We ran r2SCAN on 1T-titanium ditelluride [P-3m1] and found that its density of states within about 0.2 eV of the Fermi level is 0.396 states/eV per atom and its mean Fermi velocity is 4.028 10⁵ m/s.

When MnCoSn2 [P2/m] is calculated with PBE, the density of states within about 0.4 eV of the Fermi level is 0.704 states/eV per atom, the spin polarisation near the Fermi level is -34.14 % and the largest spin moment on one atom is 2.616 μB.